Calculated properties

Formula, Space group, Theory, Remark, ΔHf [eV per atom]
δ-Pd2Al3, -, PET-OMat-S (machine-learned potential), -, -0.78
InGa5Sb6, P3m1, PET-OMAD-S (machine-learned potential), -, -0.10
SiCN2, Pmn21, RPA@r2SCAN, -, 0.02
Cd4S2TeSe, I-4m2, MACE-MPA-0 (machine-learned potential), -, -0.42
ordered Fe5Si0.5Ge0.5, C2/m, DFT-HSE06, doubtful, -0.13
Cu2HgSiS4, Pc, vdW-DF-cx, -, -0.51
SrSe3, Pc, DFT-r2SCAN, -, -1.14
Ca3Mg2Cu2P4, P-3m1, DFT-r2SCAN, -, -1.05
ZrTiRu2N4, Pmmm, DFT-PBEsol, -, -0.65
ScNiGe, P63mc, WC, doubtful: it includes the strain energy of another functional's geometry, -0.83
MnGa2S2Se2, P1, r2SCAN+rVV10, -, -0.88
HfTaNbC3, P-3m1, MS-B86bl, -, -0.74
Ga3SiCN3, Pm, mBEEF, -, -0.57
Ag2ScGaSSe3, P1, DFT (LDA), doubtful: it includes the strain energy of another functional's geometry, -0.67
Ag2CuIn, F-43m, PET-MAD-S 1.6 (machine-learned potential), -, 0.05
Co2Cd2Ge, P-3m1, DFT-PBEsol, -, 0.03